Relaxed structures from a DFT study of Ca on B's site at the coherent twin boundary on (111) in BAs (F-43m); a rotation twin

They can include metastable forms, forms that only their symmetry keeps from distorting, and reference structures, such as a clean host or a free molecule. Many lattices were held, and may come from another functional. Learned potentials proposed many of the starting structures, and made any amorphous part.

A periodic cell with the fault and a point defect at one site (144 As, 143 B and 1 Ca atoms, charge -1), relaxed in r2SCAN:
288
Lattice="10.1538 -5.8623 0 0 11.7246 0 0 0 33.2042" pbc="T T T"
As 8.454 -2.931 2.027
As 3.383 0.004 2.028
As 6.766 0 2.034
As 10.151 -0.014 2.018
As 1.693 2.931 2.028
As 5.085 2.937 2.019
As 8.46 2.927 2.028
As 3.382 5.862 2.034
As 6.764 5.866 2.027
As 10.151 5.862 2.037
As 1.687 8.79 2.028
As 5.061 8.801 2.016
B 10.151 -3.904 2.72
B 5.071 -0.974 2.72
B 8.457 -0.981 2.72
B 10.151 1.929 2.694
B 3.401 1.966 2.697
B 6.769 1.954 2.72
B 1.691 4.882 2.721
B 5.076 4.888 2.72
B 8.455 4.883 2.719
B 3.378 7.817 2.72
B 6.743 7.829 2.69
B 1.693 10.745 2.72
As 6.742 7.83 4.747
As 10.151 -3.908 4.789
As 5.071 -0.974 4.795
As 8.457 -0.982 4.795
As 10.151 1.929 4.753
As 3.4 1.965 4.757
As 6.77 1.954 4.795
As 1.691 4.881 4.795
As 5.076 4.888 4.795
As 8.458 4.884 4.787
As 3.377 7.816 4.795
As 1.69 10.747 4.79
B 1.726 0.998 5.432
B 10.151 3.862 5.424
B 8.416 6.864 5.414
B 6.759 -1.952 5.482
B 10.151 -1.957 5.485
B 5.079 0.981 5.483
B 8.46 0.97 5.483
B 3.389 3.91 5.483
B 6.768 3.909 5.485
B 1.688 6.832 5.483
B 5.068 6.843 5.482
B 3.38 9.771 5.486
As 8.294 -4.788 7.432
As 0.002 9.594 7.448
As 1.834 1.057 7.46
As 10.153 -1.963 7.561
As 6.742 -1.925 7.564
As 8.448 0.941 7.565
As 5.111 0.985 7.565
As 3.407 3.934 7.565
As 6.775 3.912 7.56
As 1.702 6.803 7.565
As 5.036 6.846 7.565
As 3.376 9.774 7.562
B 8.413 -2.898 8.228
B 3.433 0.024 8.231
B 8.458 2.876 8.229
B 1.736 2.96 8.231
B 6.717 5.886 8.227
B 1.697 8.737 8.23
B 6.767 0.001 8.254
B 10.152 -0.011 8.252
B 5.085 2.936 8.252
B 3.382 5.861 8.254
B 5.067 8.798 8.252
Ca 10.109 5.864 8.932
As 8.453 -2.93 10.347
As 3.393 0.008 10.347
As 1.704 2.934 10.347
As 8.466 2.921 10.347
As 6.764 5.87 10.346
As 1.69 8.783 10.347
As 5.073 -2.928 10.355
As 6.77 0 10.359
As 5.083 2.934 10.355
As 0.001 5.856 10.355
As 3.386 5.862 10.359
B 8.388 -4.842 11.139
B 3.381 -1.951 11.053
B 6.764 -1.954 11.063
B 1.772 1.022 11.136
B 5.082 0.982 11.063
B 8.466 0.97 11.063
B 0.001 3.902 11.052
B 3.393 3.909 11.063
B 6.775 3.911 11.052
B 1.691 6.833 11.063
B 5.074 6.845 11.062
B 0.001 9.681 11.138
As 0.006 -0.001 11.447
As 3.387 -1.954 13.134
As 6.761 -1.95 13.142
As 5.089 0.986 13.143
As 8.466 0.966 13.143
As 0.003 3.909 13.134
As 3.398 3.912 13.143
As 6.771 3.909 13.134
As 1.693 6.828 13.143
As 5.071 6.847 13.142
As 8.391 -4.843 13.225
As 1.77 1.021 13.224
As 0.003 9.686 13.225
B 5.076 -0.969 13.827
B 8.459 -0.984 13.828
B 6.78 1.954 13.828
B 1.7 4.879 13.828
B 5.082 4.894 13.828
B 3.379 7.816 13.828
B 6.715 -3.875 13.893
B 1.71 -0.985 13.856
B 0.003 1.971 13.856
B 3.445 1.988 13.894
B 8.449 4.877 13.856
B 0.002 7.751 13.894
As 6.748 -3.894 15.941
As 1.703 -0.98 15.919
As 5.078 -0.974 15.905
As 8.464 -0.98 15.905
As 0.003 1.963 15.919
As 3.412 1.969 15.941
As 6.775 1.956 15.905
As 1.697 4.883 15.905
As 5.082 4.889 15.905
As 8.457 4.882 15.919
As 0.003 7.789 15.942
As 3.385 7.818 15.905
B 5.065 -2.921 16.619
B 8.458 -2.928 16.608
B 0.003 0 16.597
B 3.394 0.005 16.608
B 6.772 0.001 16.595
B 1.702 2.935 16.608
B 5.095 2.941 16.62
B 8.465 2.925 16.608
B 0.003 5.845 16.619
B 3.388 5.863 16.595
B 6.766 5.867 16.608
B 1.695 8.787 16.608
As 5.07 -2.925 18.681
As 8.463 -2.929 18.675
As 0.003 0.001 18.668
As 3.39 0.002 18.674
As 6.772 0.001 18.667
As 1.698 2.933 18.675
As 5.09 2.938 18.681
As 8.464 2.929 18.675
As 0.003 5.852 18.681
As 3.388 5.863 18.667
As 6.77 5.864 18.675
As 1.696 8.792 18.675
B 8.464 -4.884 19.36
B 3.383 -1.951 19.37
B 6.769 -1.952 19.362
B 1.696 0.978 19.36
B 5.083 0.98 19.362
B 8.465 0.974 19.362
B 0.003 3.903 19.37
B 3.391 3.911 19.362
B 6.777 3.912 19.37
B 1.695 6.837 19.362
B 5.077 6.842 19.362
B 0.003 9.771 19.36
As 8.464 -4.885 21.429
As 3.384 -1.952 21.434
As 6.77 -1.952 21.43
As 1.695 0.978 21.429
As 5.081 0.978 21.43
As 8.463 0.976 21.43
As 0.002 3.906 21.434
As 3.388 3.91 21.43
As 6.774 3.91 21.434
As 1.695 6.838 21.43
As 5.077 6.841 21.43
As 0.002 9.771 21.429
B 6.771 -3.907 22.117
B 1.693 -0.975 22.12
B 5.078 -0.976 22.119
B 8.463 -0.978 22.12
B 0.002 1.953 22.12
B 3.387 1.955 22.117
B 6.772 1.955 22.12
B 1.694 4.885 22.12
B 5.08 4.887 22.12
B 8.465 4.887 22.12
B 0.002 7.816 22.117
B 3.385 7.817 22.12
As 6.77 -3.907 24.184
As 1.692 -0.976 24.186
As 5.078 -0.976 24.185
As 8.462 -0.977 24.185
As 0.001 1.954 24.186
As 3.386 1.955 24.184
As 6.771 1.955 24.185
As 1.694 4.885 24.185
As 5.078 4.886 24.185
As 8.464 4.886 24.186
As 0.001 7.817 24.184
As 3.385 7.817 24.185
B 5.078 -2.93 24.874
B 8.462 -2.931 24.875
B 0.001 0 24.876
B 3.385 0.001 24.874
B 6.77 0 24.875
B 1.693 2.931 24.875
B 5.078 2.932 24.874
B 8.463 2.932 24.875
B 0.001 5.863 24.874
B 3.385 5.863 24.875
B 6.77 5.863 24.874
B 1.693 8.794 24.875
As 5.076 -2.931 26.964
As 8.461 -2.931 26.964
As -0.001 0.001 26.963
As 3.384 0.001 26.964
As 6.769 0 26.963
As 1.692 2.931 26.964
As 5.077 2.932 26.964
As 8.461 2.932 26.964
As 0 5.863 26.964
As 3.384 5.863 26.963
As 6.769 5.863 26.964
As 1.691 8.794 26.964
B 6.769 -3.908 27.657
B 1.691 -0.976 27.656
B 5.077 -0.976 27.657
B 8.461 -0.977 27.657
B 0 1.954 27.657
B 3.384 1.955 27.657
B 6.769 1.954 27.657
B 1.692 4.886 27.657
B 5.077 4.886 27.656
B 8.462 4.886 27.657
B 0 7.817 27.658
B 3.384 7.817 27.657
As 6.767 -3.908 29.722
As 10.152 -3.909 29.721
As 1.689 -0.976 29.72
As 5.075 -0.976 29.721
As 8.46 -0.977 29.721
As 3.383 1.954 29.722
As 6.768 1.954 29.721
As 10.152 1.954 29.723
As 1.691 4.885 29.721
As 5.076 4.886 29.721
As 8.461 4.886 29.721
As 3.382 7.817 29.721
B 8.46 -4.885 30.41
B 3.381 -1.953 30.405
B 6.767 -1.953 30.409
B 10.152 -1.956 30.405
B 1.691 0.977 30.41
B 5.076 0.978 30.409
B 8.46 0.976 30.409
B 3.384 3.909 30.409
B 6.769 3.91 30.405
B 10.152 3.909 30.41
B 1.691 6.839 30.409
B 5.075 6.84 30.409
As 6.764 -1.953 32.477
As 10.151 -1.958 32.471
As 1.69 0.977 32.479
As 5.076 0.978 32.477
As 8.459 0.975 32.477
As 3.384 3.909 32.477
As 6.77 3.91 32.471
As 10.151 3.908 32.479
As 1.689 6.837 32.477
As 5.072 6.841 32.477
As 8.459 6.839 32.479
As 3.378 9.773 32.47
B 8.458 -2.93 33.163
B 3.383 0 33.164
B 6.767 0 33.167
B 10.151 -0.009 33.157
B 1.691 2.932 33.164
B 5.082 2.935 33.158
B 8.459 2.93 33.163
B 3.382 5.862 33.167
B 6.765 5.862 33.163
B 10.152 5.862 33.17
B 1.69 8.793 33.164
B 5.066 8.798 33.156

A periodic cell with the fault and a point defect at one site (144 As, 143 B and 1 Ca atoms, charge -1), relaxed in r2SCAN:
288
Lattice="10.1538 -5.8623 0 0 11.7246 0 0 0 33.2042" pbc="T T T"
As 5.082 -2.924 2.027
As 8.47 -2.926 2.031
As 0.01 0.003 2.042
As 3.4 0.004 2.021
As 6.782 0.004 2.038
As 1.707 2.937 2.021
As 5.114 2.95 1.998
As 8.479 2.934 2.032
As 0.011 5.854 2.022
As 3.397 5.866 2.038
As 6.783 5.871 2.033
As 1.704 8.792 2.03
B 3.433 1.978 2.635
B 6.77 -3.895 2.712
B 1.705 -0.978 2.721
B 5.087 -0.972 2.723
B 8.474 -0.976 2.727
B 0.01 1.962 2.722
B 6.79 1.962 2.719
B 1.704 4.887 2.723
B 5.096 4.894 2.72
B 8.471 4.888 2.732
B 0.014 7.798 2.703
B 3.396 7.821 2.727
As 3.436 1.981 4.682
As 6.771 -3.897 4.78
As 10.147 -3.906 4.795
As 5.092 -0.972 4.798
As 8.473 -0.979 4.804
As 6.794 1.959 4.796
As 1.706 4.891 4.799
As 5.096 4.9 4.798
As 8.47 4.889 4.807
As 0.012 7.795 4.766
As 3.395 7.822 4.805
As 1.691 10.733 4.795
B 1.72 0.99 5.359
B 8.435 -4.867 5.484
B 6.778 -1.951 5.495
B 3.394 -1.946 5.491
B 5.109 0.982 5.473
B 8.48 0.972 5.492
B 0.014 3.908 5.496
B 3.406 3.931 5.475
B 6.78 3.913 5.501
B 10.151 3.855 5.46
B 1.704 6.841 5.493
B 5.09 6.854 5.495
As 2.542 1.481 7.164
As 8.42 -4.855 7.546
As 10.114 3.765 7.507
As 10.146 -1.957 7.575
As 6.767 -1.932 7.577
As 8.484 0.949 7.577
As 5.194 0.977 7.578
As 6.788 3.922 7.583
As 3.437 4.01 7.583
As 1.722 6.824 7.576
As 5.089 6.871 7.578
As 3.376 9.769 7.569
B 1.673 8.755 8.248
B 5.083 -2.911 8.265
B 8.424 -2.925 8.254
B 3.499 -0.004 8.262
B 6.834 -0.014 8.273
B 5.102 2.95 8.269
B 8.45 2.878 8.264
B 1.728 3.027 8.272
B 0.025 5.859 8.264
B 3.422 5.925 8.275
B 6.766 5.889 8.264
Ca 0.719 0.254 8.376
As 8.434 -2.943 10.369
As 3.36 -0.004 10.37
As 6.759 -0.01 10.369
As 10.139 -0.007 10.365
As 1.668 2.917 10.372
As 5.069 2.934 10.365
As 8.447 2.913 10.371
As 3.368 5.868 10.37
As 6.745 5.867 10.373
As 1.659 8.788 10.367
As 5.06 8.79 10.366
As 10.025 5.817 10.746
B 6.75 -1.96 11.074
B 10.128 -1.962 11.062
B 1.649 0.961 11.131
B 5.059 0.98 11.062
B 8.443 0.967 11.075
B 3.369 3.9 11.063
B 6.757 3.906 11.068
B 1.67 6.836 11.072
B 5.055 6.835 11.075
B 3.361 9.76 11.059
B 10.118 3.841 11.168
B 8.366 6.866 11.18
As 6.744 -1.96 13.149
As 10.132 -1.961 13.138
As 5.057 0.975 13.139
As 8.445 0.965 13.148
As 3.367 3.901 13.139
As 6.752 3.904 13.14
As 1.669 6.83 13.147
As 5.054 6.839 13.149
As 3.362 9.764 13.136
As 1.69 0.981 13.177
As 10.13 3.851 13.205
As 8.392 6.86 13.213
B 10.128 -3.91 13.844
B 5.054 -0.98 13.83
B 8.439 -0.987 13.835
B 6.752 1.948 13.83
B 1.673 4.876 13.83
B 5.058 4.881 13.831
B 3.361 7.81 13.834
B 1.672 10.734 13.842
B 10.133 1.916 13.883
B 3.377 1.956 13.857
B 8.436 4.877 13.852
B 6.718 7.828 13.888
As 10.135 -3.911 15.912
As 5.056 -0.981 15.905
As 8.443 -0.986 15.908
As 6.751 1.948 15.904
As 10.135 1.929 15.934
As 3.375 1.954 15.919
As 1.674 4.877 15.905
As 5.059 4.88 15.904
As 8.439 4.877 15.916
As 3.364 7.813 15.907
As 6.732 7.821 15.937
As 1.676 10.74 15.911
B 8.44 -2.936 16.605
B 3.368 -0.004 16.601
B 6.751 -0.006 16.595
B 10.136 -0.018 16.613
B 1.677 2.926 16.601
B 5.065 2.929 16.605
B 8.443 2.921 16.605
B 3.366 5.857 16.595
B 6.747 5.858 16.605
B 10.136 5.857 16.598
B 1.673 8.785 16.604
B 5.047 8.795 16.615
As 8.446 -2.935 18.672
As 3.37 -0.004 18.67
As 6.754 -0.005 18.666
As 10.139 -0.013 18.676
As 1.678 2.927 18.67
As 5.066 2.929 18.671
As 8.445 2.925 18.672
As 3.37 5.858 18.666
As 6.752 5.857 18.672
As 10.139 5.858 18.667
As 1.678 8.788 18.671
As 5.055 8.794 18.677
B 6.753 -1.958 19.359
B 10.14 -1.963 19.366
B 1.678 0.973 19.358
B 5.063 0.973 19.358
B 8.447 0.97 19.359
B 3.371 3.904 19.358
B 6.756 3.904 19.364
B 10.139 3.903 19.358
B 1.678 6.833 19.359
B 5.06 6.836 19.36
B 8.447 6.834 19.358
B 3.367 9.769 19.366
As 6.758 -1.957 21.427
As 10.144 -1.96 21.431
As 1.682 0.974 21.427
As 5.067 0.974 21.426
As 8.451 0.973 21.427
As 3.375 3.905 21.426
As 6.759 3.905 21.429
As 10.143 3.905 21.427
As 1.682 6.835 21.427
As 5.065 6.836 21.427
As 8.451 6.836 21.427
As 3.372 9.769 21.431
B 10.144 -3.913 22.117
B 5.067 -0.98 22.117
B 8.452 -0.981 22.117
B 3.375 1.951 22.115
B 6.759 1.951 22.117
B 10.144 1.95 22.115
B 1.683 4.881 22.117
B 5.067 4.882 22.117
B 8.452 4.882 22.117
B 3.374 7.814 22.117
B 6.759 7.813 22.115
B 1.681 10.745 22.118
As 10.148 -3.911 24.183
As 5.072 -0.979 24.183
As 8.456 -0.979 24.183
As 3.379 1.952 24.182
As 6.764 1.952 24.183
As 10.149 1.952 24.182
As 1.687 4.883 24.183
As 5.071 4.884 24.183
As 8.457 4.884 24.183
As 3.379 7.815 24.183
As 6.764 7.815 24.182
As 1.686 10.746 24.183
B 8.457 -2.933 24.873
B 3.38 -0.001 24.873
B 6.764 -0.002 24.873
B 10.149 -0.002 24.873
B 1.688 2.929 24.873
B 5.072 2.93 24.873
B 8.457 2.929 24.873
B 3.38 5.861 24.873
B 6.764 5.861 24.873
B 10.149 5.861 24.873
B 1.687 8.792 24.873
B 5.072 8.792 24.873
As 5.077 -2.932 26.963
As 8.461 -2.932 26.963
As 0.001 0 26.961
As 3.384 0 26.963
As 6.769 0 26.962
As 1.692 2.931 26.962
As 5.077 2.931 26.963
As 8.462 2.931 26.962
As -0.001 5.862 26.963
As 3.384 5.862 26.962
As 6.769 5.862 26.962
As 1.692 8.793 26.963
B 6.77 -3.908 27.657
B 1.693 -0.977 27.655
B 5.078 -0.977 27.655
B 8.461 -0.977 27.655
B 0.001 1.953 27.655
B 3.385 1.954 27.657
B 6.77 1.954 27.655
B 1.693 4.885 27.655
B 5.078 4.886 27.655
B 8.464 4.886 27.654
B 0.001 7.816 27.657
B 3.385 7.816 27.655
As 6.774 -3.907 29.723
As 1.697 -0.976 29.72
As 5.081 -0.976 29.72
As 8.465 -0.976 29.72
As 0.004 1.955 29.72
As 3.389 1.955 29.723
As 6.775 1.956 29.72
As 1.696 4.886 29.72
As 5.082 4.887 29.72
As 8.469 4.888 29.717
As 0.004 7.817 29.723
As 3.389 7.816 29.72
B 8.468 -4.883 30.41
B 3.389 -1.954 30.405
B 6.774 -1.952 30.409
B 1.697 0.978 30.41
B 5.083 0.978 30.408
B 8.466 0.978 30.409
B 0.004 3.909 30.404
B 3.39 3.911 30.408
B 6.78 3.913 30.401
B 1.698 6.84 30.409
B 5.082 6.841 30.41
B 0.006 9.773 30.41
As 8.471 -4.882 32.48
As 3.392 -1.954 32.47
As 6.776 -1.951 32.479
As 1.7 0.979 32.48
As 5.088 0.981 32.477
As 8.47 0.979 32.479
As 0.006 3.909 32.469
As 3.396 3.913 32.476
As 6.788 3.916 32.464
As 1.701 6.839 32.478
As 5.085 6.842 32.479
As 0.01 9.773 32.48
B 5.103 2.944 33.144
B 5.081 -2.926 33.162
B 8.469 -2.927 33.165
B 0.009 0.003 33.172
B 3.395 -0.003 33.16
B 6.779 0.003 33.17
B 1.698 2.937 33.159
B 8.473 2.935 33.165
B 0.008 5.857 33.159
B 3.394 5.866 33.17
B 6.78 5.867 33.166
B 1.703 8.794 33.165

A periodic cell with the fault and a point defect at one site (144 As, 143 B and 1 Ca atoms, charge -1), relaxed in r2SCAN:
288
Lattice="10.1538 -5.8623 0 0 11.7246 0 0 0 33.2042" pbc="T T T"
As 5.099 -2.944 2.037
As 8.478 -2.945 2.03
As 0.016 -0.01 2.036
As 3.409 -0.009 2.026
As 6.789 -0.011 2.034
As 1.717 2.918 2.025
As 5.116 2.932 2.005
As 8.485 2.916 2.025
As 0.018 5.828 2.005
As 3.404 5.851 2.034
As 6.789 5.855 2.03
As 1.713 8.777 2.026
B 6.79 -3.92 2.732
B 1.714 -0.989 2.716
B 5.098 -0.989 2.722
B 8.479 -0.994 2.72
B 0.017 1.948 2.721
B 6.794 1.946 2.716
B 3.439 1.96 2.671
B 1.712 4.868 2.717
B 5.101 4.879 2.719
B 8.475 4.874 2.721
B 0.022 7.767 2.672
B 3.406 7.804 2.722
As 3.447 1.964 4.721
As 0.022 7.757 4.722
As 6.812 -3.933 4.813
As 1.705 -0.985 4.786
As 5.102 -0.991 4.796
As 8.476 -0.998 4.796
As 0.015 1.944 4.793
As 6.797 1.946 4.792
As 1.713 4.865 4.793
As 5.102 4.883 4.796
As 8.477 4.876 4.793
As 3.409 7.802 4.796
B 1.768 1.019 5.369
B 0.002 9.684 5.37
B 8.498 -4.906 5.55
B 3.399 -1.962 5.468
B 6.788 -1.978 5.495
B 5.109 0.969 5.471
B 8.48 0.953 5.479
B 0.017 3.896 5.492
B 3.415 3.904 5.479
B 6.788 3.9 5.492
B 1.716 6.816 5.472
B 5.107 6.835 5.495
As 1.912 1.219 7.361
As 10.054 3.597 7.361
As 3.391 -1.958 7.536
As 8.62 -4.977 7.645
As 6.783 -1.989 7.575
As 10.152 -1.965 7.573
As 8.446 0.909 7.567
As 5.149 0.975 7.554
As 6.778 3.915 7.573
As 3.436 3.955 7.567
As 1.73 6.778 7.554
As 5.114 6.845 7.575
B 3.463 0.066 8.193
B 8.406 2.831 8.238
B 1.752 3.029 8.238
B 1.674 8.693 8.193
B 8.464 -2.991 8.26
B 5.081 -2.933 8.256
B 6.787 -0.053 8.254
B 5.094 2.932 8.254
B 0.008 5.846 8.254
B 3.44 5.874 8.254
B 6.822 5.89 8.26
Ca 1.003 -0.579 8.837
As 5.058 -2.92 10.355
As 8.422 -2.911 10.37
As 3.378 0.042 10.363
As 6.747 0.012 10.357
As 10.124 0.001 10.356
As 1.674 2.944 10.352
As 8.441 2.941 10.351
As 5.061 2.957 10.356
As 3.363 5.876 10.357
As 6.732 5.886 10.37
As 1.653 8.779 10.363
As 9.97 -5.756 10.885
B 3.362 -1.941 11.039
B 6.739 -1.93 11.07
B 10.128 -1.948 11.061
B 1.656 1.019 11.148
B 5.064 1.013 11.066
B 8.437 0.992 11.063
B 3.36 3.922 11.063
B 6.751 3.928 11.061
B 10.099 3.918 11.147
B 1.654 6.833 11.065
B 5.041 6.853 11.07
B 8.286 -4.784 11.222
As 3.353 -1.936 13.126
As 6.734 -1.935 13.147
As 10.128 -1.94 13.136
As 5.052 1 13.143
As 8.438 0.988 13.14
As 3.364 3.924 13.14
As 6.744 3.924 13.136
As 1.66 6.85 13.143
As 5.043 6.861 13.148
As 8.358 -4.825 13.245
As 1.693 1.015 13.189
As 10.122 3.889 13.189
B 1.667 -0.962 13.835
B 5.045 -0.956 13.825
B 8.433 -0.964 13.829
B 6.748 1.97 13.829
B 1.668 4.896 13.829
B 5.051 4.903 13.829
B 3.35 7.833 13.825
B 6.691 -3.863 13.91
B 10.118 -3.884 13.851
B 10.124 1.945 13.869
B 3.378 1.985 13.869
B 8.423 4.904 13.851
As 10.128 -3.888 15.916
As 1.67 -0.964 15.906
As 5.047 -0.96 15.903
As 8.437 -0.964 15.904
As 3.374 1.978 15.925
As 6.747 1.969 15.903
As 10.128 1.952 15.925
As 1.669 4.898 15.904
As 5.054 4.901 15.904
As 8.432 4.898 15.915
As 3.355 7.834 15.903
As 6.717 -3.877 15.951
B 10.129 -5.848 16.596
B 5.034 -2.906 16.621
B 8.432 -2.914 16.607
B 3.361 0.017 16.6
B 6.744 0.014 16.592
B 10.13 0.003 16.608
B 1.672 2.948 16.603
B 8.437 2.941 16.603
B 5.062 2.95 16.608
B 3.361 5.877 16.593
B 6.74 5.88 16.607
B 1.666 8.805 16.6
As 10.135 -5.851 18.666
As 5.047 -2.914 18.681
As 8.442 -2.918 18.673
As 3.366 0.011 18.669
As 6.749 0.011 18.664
As 10.135 0.005 18.673
As 1.674 2.944 18.671
As 5.064 2.945 18.673
As 8.442 2.941 18.67
As 3.366 5.874 18.664
As 6.748 5.873 18.673
As 1.673 8.804 18.669
B 8.443 -4.875 19.357
B 3.36 -1.94 19.368
B 6.748 -1.942 19.36
B 10.136 -1.946 19.365
B 1.674 0.988 19.357
B 5.06 0.988 19.357
B 8.443 0.985 19.358
B 3.369 3.92 19.358
B 6.753 3.919 19.365
B 10.135 3.918 19.357
B 1.674 6.848 19.357
B 5.056 6.851 19.36
As 8.449 -4.878 21.426
As 3.369 -1.945 21.432
As 6.756 -1.946 21.427
As 10.142 -1.948 21.43
As 1.68 0.984 21.426
As 5.065 0.984 21.425
As 8.449 0.983 21.426
As 3.373 3.916 21.426
As 6.758 3.916 21.43
As 10.141 3.916 21.426
As 1.68 6.846 21.425
As 5.063 6.847 21.427
B 6.757 -3.902 22.114
B 10.142 -3.903 22.116
B 1.679 -0.97 22.118
B 5.065 -0.97 22.116
B 8.45 -0.971 22.116
B 3.373 1.961 22.114
B 6.758 1.96 22.116
B 10.142 1.96 22.114
B 1.681 4.892 22.116
B 5.066 4.892 22.116
B 8.451 4.892 22.116
B 3.372 7.823 22.116
As 6.764 -3.905 24.181
As 10.148 -3.906 24.182
As 1.686 -0.973 24.183
As 5.071 -0.973 24.182
As 8.456 -0.974 24.182
As 3.379 1.957 24.181
As 6.764 1.957 24.182
As 10.148 1.957 24.181
As 1.687 4.888 24.182
As 5.071 4.889 24.182
As 8.456 4.889 24.182
As 3.379 7.82 24.183
B 10.149 -5.86 24.872
B 5.072 -2.928 24.872
B 8.457 -2.929 24.872
B 3.38 0.003 24.872
B 6.765 0.003 24.872
B 10.149 0.003 24.872
B 1.688 2.933 24.871
B 5.072 2.934 24.872
B 8.457 2.934 24.871
B 3.38 5.865 24.872
B 6.765 5.865 24.872
B 1.687 8.796 24.872
As 5.078 -2.932 26.961
As 8.463 -2.932 26.961
As 0.002 -0.001 26.96
As 3.386 -0.001 26.962
As 6.771 0 26.961
As 1.694 2.93 26.961
As 5.078 2.931 26.961
As 8.463 2.931 26.961
As 0.001 5.862 26.961
As 3.386 5.862 26.961
As 6.771 5.862 26.961
As 1.694 8.793 26.962
B 6.772 -3.909 27.655
B 1.695 -0.978 27.655
B 5.08 -0.978 27.654
B 8.464 -0.978 27.654
B 0.003 1.951 27.653
B 3.387 1.953 27.655
B 6.772 1.953 27.654
B 1.695 4.884 27.654
B 5.079 4.885 27.654
B 8.465 4.885 27.653
B 0.002 7.815 27.655
B 3.387 7.815 27.654
As 6.776 -3.912 29.721
As 1.701 -0.981 29.72
As 5.085 -0.981 29.719
As 8.468 -0.982 29.719
As 0.007 1.948 29.717
As 3.392 1.95 29.721
As 6.777 1.951 29.718
As 1.699 4.88 29.718
As 5.085 4.882 29.719
As 8.471 4.882 29.717
As 0.007 7.813 29.721
As 3.392 7.812 29.719
B 8.47 -4.89 30.408
B 3.394 -1.959 30.407
B 6.777 -1.958 30.408
B 1.701 0.972 30.408
B 5.087 0.973 30.407
B 8.469 0.972 30.407
B 0.008 3.899 30.401
B 3.393 3.905 30.407
B 6.781 3.906 30.401
B 1.701 6.834 30.407
B 5.085 6.835 30.408
B 0.009 9.767 30.408
As 8.475 -4.893 32.478
As 3.4 -1.963 32.475
As 6.782 -1.962 32.478
As 1.707 0.968 32.478
As 5.093 0.971 32.475
As 8.475 0.967 32.475
As 0.013 3.893 32.466
As 3.401 3.901 32.475
As 6.789 3.905 32.466
As 1.706 6.829 32.475
As 5.09 6.832 32.478
As 0.015 9.763 32.478
B 5.104 2.931 33.148
B 0.014 5.839 33.148
B 5.092 -2.94 33.168
B 8.475 -2.94 33.164
B 0.014 -0.008 33.169
B 3.402 -0.01 33.162
B 6.784 -0.008 33.166
B 1.707 2.923 33.161
B 8.477 2.923 33.161
B 3.399 5.854 33.166
B 6.783 5.856 33.164
B 1.71 8.784 33.162
